Computed values

Crystal	Space group	Case	Method	Cell volume per atom [Å³/atom]
Zn₆S₃Se₂Te	P3m1	biaxially strained by +1.5% in the (0001) plane	PBEsol	22
HfMgK₂Te₄	I4̄2m	-	r²SCAN	35